Task: estimate the rev-vdW-DF2 result for F absorbed interstitially just beneath the NiAl(110) surface with Al/Ni termination (weakest-bound of 4 F_ads per cell (5.7 nm⁻²) taken to its lowest-energy site with depth between 2.15 and 4.3 Å, the rest remaining F_ads) (remark: metastable, as a structure with a displaced host atom lies over 1 eV lower).
Answer: lowest of the three vibrational frequencies of F (host atoms fixed) 155 cm^-1, middle of three vibrational eigenfrequencies with only the F atom free to move 355 cm^-1 and frequency ν of the stiffest of the three localized F modes with the host held fixed 357 cm^-1